## B11 TiAu (P4/nmm)
r2SCAN results
ΔE_f: -0.47 eV atom⁻¹

## BaAg2Zn3 (No. 63)
r2SCAN results
ΔE_f: -0.20 eV atom⁻¹

## Ge3AsTe6 (P21/m)
r2SCAN+rVV10 results
ΔE_f: 0.04 eV atom⁻¹

## PdCuSi (No. 129)
r2SCAN results
ΔE_f: -0.27 eV atom⁻¹

## YAgSe2 (No. 8)
r2SCAN results
ΔE_f: -1.40 eV atom⁻¹

## RbNaOsF6 (No. 149)
r2SCAN results
ΔE_f: -2.46 eV atom⁻¹

## Mg2AgZn3 (No. 69)
r2SCAN results
ΔE_f: -0.11 eV atom⁻¹

## Na4CeO4 (No. 12)
r2SCAN results
ΔE_f: -2.22 eV atom⁻¹

## Ag4Zn2F9 (No. 15)
r2SCAN results
ΔE_f: -1.72 eV atom⁻¹

## AgBiTe2 (Pnma)
r2SCAN+rVV10 results
ΔE_f: -0.14 eV atom⁻¹

## C10H7ClN2O2 (P21)
r2SCAN+rVV10 results
ΔE_f: -0.16 eV atom⁻¹

## K2NiCl2F2 (No. 12)
r2SCAN+U results
ΔE_f: -2.22 eV atom⁻¹

## Pt12Ga3Sn (No. 123)
r2SCAN results
ΔE_f: -0.45 eV atom⁻¹

## Pd3Bi2As (Cmc21)
r2SCAN results
ΔE_f: -0.31 eV atom⁻¹

## CaTi2TeO8 (No. 12)
r2SCAN results
ΔE_f: -2.57 eV atom⁻¹

## C3H12BiCl3N6S3 (Cc)
r2SCAN+rVV10 results
ΔE_f: -0.42 eV atom⁻¹

## Li2CeSmSe4 (No. 10)
r2SCAN results
ΔE_f: -1.93 eV atom⁻¹

## Ag2Au6In (No. 12)
r2SCAN results
ΔE_f: -0.09 eV atom⁻¹

## Ba4Sb6O19 (I23)
r2SCAN results
ΔE_f: -2.15 eV atom⁻¹

## RbIn2CrBr6 (No. 14)
r2SCAN+U+rVV10 results
ΔE_f: -1.07 eV atom⁻¹

## Bi2NiZrO6 (No. 14)
r2SCAN+U results
ΔE_f: -2.01 eV atom⁻¹

## Ge2ON2 (No. 44)
r2SCAN results
ΔE_f: -0.63 eV atom⁻¹

## K2PdBr4 (No. 123)
r2SCAN+rVV10 results
ΔE_f: -1.32 eV atom⁻¹
observed: formation enthalpy = -908.8 kJ/mol

## Na2VO(P2O7) (No. 100)
r2SCAN+U results
ΔE_f: -2.48 eV atom⁻¹

## K2HgZnF6 (Fm-3m)
r2SCAN results
ΔE_f: -2.48 eV atom⁻¹

## Rh2Ga (No. 139)
r2SCAN results
ΔE_f: -0.41 eV atom⁻¹

## Ba2Au (Fm-3m)
r2SCAN results
ΔE_f: -0.52 eV atom⁻¹

## Fr2TlScCl6 (No. 225)
r2SCAN+rVV10 results
ΔE_f: -2.23 eV atom⁻¹

## LaVN3 (No. 1)
r2SCAN results
ΔE_f: -1.25 eV atom⁻¹

## Zn(HSeO3)2·2H2O (No. 14)
r2SCAN+rVV10 results
ΔE_f: -1.07 eV atom⁻¹
observed: Zn(HSeO3)2(H2O)2 (phase not stated): formation enthalpy = -1775.3 kJ/mol (298 K, approximate, derived from dissolution enthalpy, acid solution calorimetry)

## PuRhIrGe2 (No. 119)
r2SCAN results
ΔE_f: -0.79 eV atom⁻¹

## NiZnSi (No. 62)
r2SCAN results
ΔE_f: -0.26 eV atom⁻¹